Computed values

compound  symmetry  system  functional  remark  result
ZnTe  -  palladium dopant on a zinc site, in the growth that favours it most, with chemical potentials relative to the elements of -0.45 eV for Pd and -0.77 eV for Zn  r2SCAN+rVV10 with HSE06 band edges  not checked against measurements  charge-state +1 formation energy (EF at the VB maximum) 1.21 eV; charge-state 0 formation energy (EF at the VB maximum) 1.45 eV; charge-state -1 formation energy (EF at the VB maximum) 2.36 eV; charge-state -2 formation energy (EF at the VB maximum) 3.97 eV; defect formation energy at mid-gap 1.20 eV
galena (PbS)  -  arsenic dopant on a sulfur site, in the growth that favours it most, with chemical potentials relative to the elements of 0 eV for As and -1.17 eV for S  r2SCAN+rVV10 with HSE06 band edges + a hydrogenic model with r2SCAN's band mass  not checked against measurements  charge-state 0 formation energy (EF at the VB maximum) 0.64 eV
orthorhombic YF₃  Pnma, orthorhombic  carbon dopant on an yttrium site, in the growth that favours it most, with chemical potentials relative to the elements of 0 eV for C and -10.45 eV for Y  r2SCAN with HSE06 band edges  not checked against measurements  charge-state +1 formation energy (EF at the VB maximum) 0.74 eV; charge-state 0 formation energy (EF at the VB maximum) 5.84 eV; charge-state -1 formation energy (EF at the VB maximum) 10.44 eV; charge-state -2 formation energy (EF at the VB maximum) 16.47 eV; defect formation energy at mid-gap 5.32 eV
Ge₄SeS₃  P1̄, triclinic  antimony dopant on a selenium site, an ordered alloy, in the growth that favours it most, with chemical potentials relative to the elements of 0 eV for Sb and -0.48 eV for Se  r2SCAN+rVV10 with HSE06 band edges  not checked against measurements  charge-state +3 formation energy (EF at the VB maximum) 1.36 eV; charge-state +1 formation energy (EF at the VB maximum) 1.28 eV; charge-state 0 formation energy (EF at the VB maximum) 1.48 eV; charge-state -1 formation energy (EF at the VB maximum) 1.78 eV; defect formation energy at mid-gap 0.97 eV
orthorhombic Sb₂Se₃  -  palladium dopant on an antimony site, on the 4c site with 5 Se neighbours at a mean 2.84 Å, in the growth that favours it most, with chemical potentials relative to the elements of -0.7 eV for Pd and -0.52 eV for Sb  r2SCAN+rVV10 with HSE06 band edges  not checked against measurements  charge-state +1 formation energy (EF at the VB maximum) 0.70 eV; charge-state 0 formation energy (EF at the VB maximum) 1.02 eV; charge-state -1 formation energy (EF at the VB maximum) 1.72 eV; charge-state -2 formation energy (EF at the VB maximum) 3.04 eV; charge-state -3 formation energy (EF at the VB maximum) 3.83 eV; defect formation energy at mid-gap 1.02 eV
rhombohedral LiNbO₃  R3c, rhombohedral  strontium dopant on a lithium site, in the growth that favours it most, with chemical potentials relative to the elements of -3.66 eV for Sr and -1.75 eV for Li  r2SCAN with HSE06 band edges  not checked against measurements  charge-state +1 formation energy (EF at the VB maximum) -2.27 eV; defect formation energy at mid-gap 0.24 eV
CdTe  -  aluminum in an interstitial position, in the growth that favours it most, with chemical potentials relative to the elements of 0 eV for Al  r2SCAN+rVV10 with HSE06 band edges  a lower state may be missing; the guest may have taken a host atom's site; not checked against measurements  charge-state +2 formation energy (EF at the VB maximum) 0.13 eV; charge-state +1 formation energy (EF at the VB maximum) 0.93 eV; defect formation energy at mid-gap 1.71 eV
Zn₄SeS₃  P4̄3m, cubic  lithium dopant on a zinc site, an ordered alloy, in the growth that favours it most, with chemical potentials relative to the elements of -2.15 eV for Li and -1.7 eV for Zn  r2SCAN with HSE06 band edges  not checked against measurements  charge-state +1 formation energy (EF at the VB maximum) 1.33 eV; charge-state 0 formation energy (EF at the VB maximum) 1.16 eV; charge-state -1 formation energy (EF at the VB maximum) 1.52 eV; defect formation energy at mid-gap 0.00 eV
cubic BAs  F4̄3m, cubic  barium dopant on a boron site, with the pure elements as reservoirs  hybrid DFT (HSE06)  not converged with the cell's size; not checked against measurements  charge-state +1 formation energy (EF at the VB maximum) 6.89 eV
Si₂CN₄  Aea2, orthorhombic  nickel in an interstitial position, with the pure elements as reservoirs  hybrid DFT (HSE06)  a lower state may be missing; a hybrid suits this metal reservoir poorly; not checked against measurements  charge-state -2 formation energy (EF at the VB maximum) 10.62 eV; charge-state -3 formation energy (EF at the VB maximum) 15.79 eV
As₂Se₃  C2/m, monoclinic  strontium dopant on an arsenic site, on the 4i site with 3 Se neighbours at a mean 2.47 Å, in the growth that favours it most, with chemical potentials relative to the elements of -4.83 eV for Sr and -0.31 eV for As  r2SCAN+rVV10 with HSE06 band edges  not checked against measurements  charge-state +1 formation energy (EF at the VB maximum) 1.26 eV; charge-state -1 formation energy (EF at the VB maximum) 1.13 eV; defect formation energy at mid-gap 0.60 eV
cubic La₂O₃  Ia3̄, cubic  sulfur dopant on an oxygen site, with the pure elements as reservoirs  hybrid DFT (HSE06)  an unsure finite-size correction; not checked against measurements  charge-state +6 formation energy (EF at the VB maximum) -6.21 eV
GaAl₃P₄  P4̄3m, cubic  silver dopant on an aluminum site, an ordered alloy, in the growth that favours it most, with chemical potentials relative to the elements of 0 eV for Ag and -1.42 eV for Al  r2SCAN with HSE06 band edges  not checked against measurements  charge-state +1 formation energy (EF at the VB maximum) 1.91 eV; charge-state 0 formation energy (EF at the VB maximum) 2.21 eV; charge-state -2 formation energy (EF at the VB maximum) 4.45 eV
fluorite CaF₂  -  gold dopant on a calcium site, in the growth that favours it most, with chemical potentials relative to the elements of 0 eV for Au and -9.34 eV for Ca  r2SCAN with HSE06 band edges  an unsure finite-size correction; not checked against measurements  charge-state +3 formation energy (EF at the VB maximum) -2.77 eV; charge-state -3 formation energy (EF at the VB maximum) 19.52 eV; charge-state -4 formation energy (EF at the VB maximum) 29.47 eV
rhombohedral Bi₂Te₃  R3̄m, rhombohedral  lithium dopant on a bismuth site, in the growth that favours it most, with chemical potentials relative to the elements of -1.77 eV for Li and -0.67 eV for Bi  r2SCAN+rVV10 with HSE06 band edges  not checked against measurements  charge-state -2 formation energy (EF at the VB maximum) 1.19 eV; defect formation energy at mid-gap 0.34 eV
YAl₃N₄  Cm, monoclinic  rhodium dopant on an yttrium site, an ordered alloy, with the pure elements as reservoirs  hybrid DFT (HSE06)  a hybrid suits this metal reservoir poorly; not checked against measurements  charge-state -2 formation energy (EF at the VB maximum) 10.27 eV
Al₇BN₈  Cm, monoclinic  iridium dopant on an aluminum site, an ordered alloy, on the 4b site with 4 N neighbours at a mean 1.90 Å, with the pure elements as reservoirs  hybrid DFT (HSE06)  a hybrid suits this metal reservoir poorly; not checked against measurements  charge-state -1 formation energy (EF at the VB maximum) 9.50 eV; charge-state -2 formation energy (EF at the VB maximum) 12.84 eV; charge-state -3 formation energy (EF at the VB maximum) 16.93 eV; charge-state -4 formation energy (EF at the VB maximum) 21.34 eV
HfZrO₄  P1̄, triclinic  phosphorus dopant on an oxygen site, an ordered alloy, on the 2i site with 1 Hf + 2 Zr + 1 O neighbours at a mean 2.20 Å, in the growth that favours it most, with chemical potentials relative to the elements of 0 eV for P and -3.99 eV for O  r2SCAN with HSE06 band edges  not checked against measurements  charge-state -2 formation energy (EF at the VB maximum) 13.16 eV
luzonite Ga3AlAs4  P-43m  Sr on Ga's site, an ordered alloy, in the growth that favours it most, with chemical potentials relative to the elements of -2.57 eV for Sr and -0.8 eV for Ga  r2SCAN with HSE06 band edges  not converged with the cell's size; not checked against measurements  charge-state 0 formation energy (EF at the VB maximum) 3.01 eV; charge-state -1 formation energy (EF at the VB maximum) 3.53 eV; defect formation energy at mid-gap 2.69 eV
GaAl₇N₈  Cm, monoclinic  chromium in an interstitial position, an ordered alloy, with the pure elements as reservoirs  hybrid DFT (HSE06)  a lower state may be missing; a hybrid suits this metal reservoir poorly; not checked against measurements  charge-state -1 formation energy (EF at the VB maximum) 12.45 eV; charge-state -2 formation energy (EF at the VB maximum) 17.67 eV
InAl₃As₄  P4̄3m, cubic  platinum dopant on an indium site, an ordered alloy, with the pure elements as reservoirs  hybrid DFT (HSE06)  a hybrid suits this metal reservoir poorly; not checked against measurements  charge-state -3 formation energy (EF at the VB maximum) 6.61 eV
MgZnO₂  Pmc2₁, orthorhombic  platinum dopant on a zinc site, an ordered alloy, in the growth that favours it most, with chemical potentials relative to the elements of 0 eV for Pt and -2.13 eV for Zn  r2SCAN with HSE06 band edges  the host itself is unstable; the chemical potentials are unsure; an unsure finite-size correction; not checked against measurements  charge-state +3 formation energy (EF at the VB maximum) 0.00 eV; charge-state +2 formation energy (EF at the VB maximum) -0.34 eV
Bi₃SbTe₆  R3̄m, rhombohedral  phosphorus dopant on a tellurium site, an ordered alloy, on the 6c site with 3 Bi neighbours at a mean 3.07 Å, in the growth that favours it most, with chemical potentials relative to the elements of 0 eV for P and -0.22 eV for Te  r2SCAN+rVV10 with HSE06 band edges  not checked against measurements  charge-state +1 formation energy (EF at the VB maximum) 1.57 eV; charge-state -1 formation energy (EF at the VB maximum) 1.17 eV; defect formation energy at mid-gap 0.82 eV
zircon (ZrSiO₄)  -  carbon dopant on a zirconium site, with the pure elements as reservoirs  hybrid DFT (HSE06)  a hybrid suits this metal reservoir poorly; not checked against measurements  charge-state -3 formation energy (EF at the VB maximum) 27.90 eV
MgZn₇Se₈  F4̄3m, cubic  aluminum dopant on a zinc site, an ordered alloy, on the 24g site with 4 Se neighbours at a mean 2.46 Å, in the growth that favours it most, with chemical potentials relative to the elements of -0.07 eV for Al and 0 eV for Zn  r2SCAN with HSE06 band edges  not checked against measurements  charge-state +1 formation energy (EF at the VB maximum) -1.60 eV; defect formation energy at mid-gap -0.35 eV
Zn2SnO4  P4122  interstitial Ag, in the growth that favours it most, with chemical potentials relative to the elements of 0 eV for Ag  r2SCAN with HSE06 band edges  a lower state may be missing; an unsure finite-size correction; the guest may have taken a host atom's site; not checked against measurements  charge-state +4 formation energy (EF at the VB maximum) -1.35 eV; charge-state +3 formation energy (EF at the VB maximum) -1.10 eV
tellurantimony (Sb₂Te₃)  -  tungsten in an interstitial position, in the growth that favours it most, with chemical potentials relative to the elements of 0 eV for W  r2SCAN+rVV10 with HSE06 band edges  an unsure finite-size correction; a lower state may be missing; the defect may not keep this charge in a larger cell; not checked against measurements  charge-state -2 formation energy (EF at the VB maximum) 3.93 eV
tetragonal PbTiO₃  P4mm, tetragonal  manganese in an interstitial position, in the growth that favours it most, with chemical potentials relative to the elements of -1.57 eV for Mn  r2SCAN with HSE06 band edges  a lower state may be missing; not checked against measurements  charge-state +3 formation energy (EF at the VB maximum) -3.45 eV; charge-state +2 formation energy (EF at the VB maximum) -1.75 eV; charge-state +1 formation energy (EF at the VB maximum) 1.21 eV; defect formation energy at mid-gap 1.13 eV
rhombohedral Bi2Se3  R-3m  interstitial Ag, in the growth that favours it most, with chemical potentials relative to the elements of 0 eV for Ag  r2SCAN+rVV10 with HSE06 band edges  a lower state may be missing; not checked against measurements  charge-state +1 formation energy (EF at the VB maximum) -0.25 eV; defect formation energy at mid-gap 0.16 eV
alpha-quartz GeO2  P3121  Au on Ge's site, in the growth that favours it most, with chemical potentials relative to the elements of 0 eV for Au and -3.08 eV for Ge  r2SCAN with HSE06 band edges  not checked against measurements  charge-state +1 formation energy (EF at the VB maximum) 3.81 eV; charge-state 0 formation energy (EF at the VB maximum) 5.25 eV; charge-state -1 formation energy (EF at the VB maximum) 7.84 eV; charge-state -2 formation energy (EF at the VB maximum) 12.77 eV; defect formation energy at mid-gap 5.10 eV
Ga3AlP4  P-43m  Zr on Ga's site, an ordered alloy, in the growth that favours it most, with chemical potentials relative to the elements of -2.08 eV for Zr and 0 eV for Ga  r2SCAN with HSE06 band edges  the defect may not keep this charge in a larger cell; not checked against measurements  charge-state -2 formation energy (EF at the VB maximum) 7.94 eV
B20 RuSi  -  lithium in an interstitial position, in the growth that favours it most, with chemical potentials relative to the elements of -0.33 eV for Li  r2SCAN with HSE06 band edges  an unsure finite-size correction; a lower state may be missing; not checked against measurements  charge-state +1 formation energy (EF at the VB maximum) 2.54 eV; charge-state 0 formation energy (EF at the VB maximum) 3.19 eV; defect formation energy at mid-gap 2.91 eV